Calculated properties

## AlPSeS3 in P1, at 300 K
r²SCAN results
intragranular κ_lat along the a axis (grain size 100 nm): 3.7 W/(m K)
grain-interior phonon thermal conductivity parallel to b at 100 nm grain size: 3.5 W/(m K)
intragrain lattice thermal conductivity along c for a grain size of 100 nm: 3.9 W/(m K)

## LaInS3 in P2_1/m, at 600 K
r2SCAN+rVV10 results
intragranular κ_lat along the a axis (grain size 100 nm): 1.0 W/(m K)
grain-interior phonon thermal conductivity parallel to b at 100 nm grain size: 1.4 W/(m K)
intragrain lattice thermal conductivity along c for a grain size of 100 nm: 0.79 W/(m K)

## AgGa5Se8 in P-42m, at 300 K
r2SCAN+rVV10 results
intragranular κ_lat along the a axis (grain size 100 nm): 2.6 W/(m K)
grain-interior phonon thermal conductivity parallel to b at 100 nm grain size: 2.6 W/(m K)
intragrain lattice thermal conductivity along c for a grain size of 100 nm: 0.44 W/(m K)

## Na3Mg2UTe6 in C2/m, at 300 K
r2SCAN+rVV10 results
intragranular κ_lat along the a axis (grain size 100 nm): 0.96 W/(m K)
grain-interior phonon thermal conductivity parallel to b at 100 nm grain size: 0.93 W/(m K)
intragrain lattice thermal conductivity along c for a grain size of 100 nm: 0.73 W/(m K)

## Cu2ZnSiSe2S2 in C2, at 600 K
r²SCAN results
intragranular κ_lat along the a axis (grain size 100 nm): 1.4 W/(m K)
grain-interior phonon thermal conductivity parallel to b at 100 nm grain size: 1.5 W/(m K)
intragrain lattice thermal conductivity along c for a grain size of 100 nm: 1.5 W/(m K)

## Ca2LaTaN4 in Pmn2_1, at 600 K
r²SCAN results
intragranular κ_lat along the a axis (grain size 100 nm): 3.5 W/(m K)
grain-interior phonon thermal conductivity parallel to b at 100 nm grain size: 2.1 W/(m K)
intragrain lattice thermal conductivity along c for a grain size of 100 nm: 4.0 W/(m K)

## BaRu2O6 in P-31m, at 300 K
r²SCAN results
intragranular κ_lat along the a axis (grain size 100 nm): 6.3 W/(m K)
grain-interior phonon thermal conductivity parallel to b at 100 nm grain size: 6.3 W/(m K)
intragrain lattice thermal conductivity along c for a grain size of 100 nm: 2.3 W/(m K)

## ZrSnSe4 in Imm2, at 300 K
r2SCAN+rVV10 results
intragranular κ_lat along the a axis (grain size 100 nm): 3.5 W/(m K)
grain-interior phonon thermal conductivity parallel to b at 100 nm grain size: 2.2 W/(m K)
intragrain lattice thermal conductivity along c for a grain size of 100 nm: 0.48 W/(m K)

## α-P3N5 in C2/c, at 600 K
r²SCAN results
intragranular κ_lat along the a axis (grain size 100 nm): 5.5 W/(m K)
grain-interior phonon thermal conductivity parallel to b at 100 nm grain size: 3.6 W/(m K)
intragrain lattice thermal conductivity along c for a grain size of 100 nm: 5.0 W/(m K)

## TeSe2 in C2, at 600 K
r2SCAN+rVV10 results
intragranular κ_lat along the a axis (grain size 100 nm): 0.47 W/(m K)
grain-interior phonon thermal conductivity parallel to b at 100 nm grain size: 0.68 W/(m K)
intragrain lattice thermal conductivity along c for a grain size of 100 nm: 1.5 W/(m K)

## beta1-potassium hexafluorouranate(IV), at 300 K
r2SCAN+U results
intragranular κ_lat along the a axis (grain size 100 nm): 1.1 W/(m K)
grain-interior phonon thermal conductivity parallel to b at 100 nm grain size: 1.1 W/(m K)
intragrain lattice thermal conductivity along c for a grain size of 100 nm: 3.1 W/(m K)

## MgBeSi2As4 in I-4, at 600 K
r²SCAN results
intragranular κ_lat along the a axis (grain size 100 nm): 7.0 W/(m K)
grain-interior phonon thermal conductivity parallel to b at 100 nm grain size: 7.0 W/(m K)
intragrain lattice thermal conductivity along c for a grain size of 100 nm: 6.3 W/(m K)

## Sr3FeScO6 in R-3c, at 300 K
r2SCAN+U results
intragranular κ_lat along the a axis (grain size 100 nm): 3.1 W/(m K)
grain-interior phonon thermal conductivity parallel to b at 100 nm grain size: 3.1 W/(m K)
intragrain lattice thermal conductivity along c for a grain size of 100 nm: 7.7 W/(m K)

## Mn3SiO4F2 in Pnma, at 300 K
r2SCAN+U results
intragranular κ_lat along the a axis (grain size 100 nm): 2.1 W/(m K)
grain-interior phonon thermal conductivity parallel to b at 100 nm grain size: 2.5 W/(m K)
intragrain lattice thermal conductivity along c for a grain size of 100 nm: 2.8 W/(m K)

## LaScS3 in Pnma, at 600 K
r²SCAN results
intragranular κ_lat along the a axis (grain size 100 nm): 0.83 W/(m K)
grain-interior phonon thermal conductivity parallel to b at 100 nm grain size: 1.4 W/(m K)
intragrain lattice thermal conductivity along c for a grain size of 100 nm: 0.96 W/(m K)

## coesite (silica) in C2/c, at 600 K
r²SCAN results
intragranular κ_lat along the a axis (grain size 100 nm): 3.9 W/(m K)
grain-interior phonon thermal conductivity parallel to b at 100 nm grain size: 3.1 W/(m K)
intragrain lattice thermal conductivity along c for a grain size of 100 nm: 3.9 W/(m K)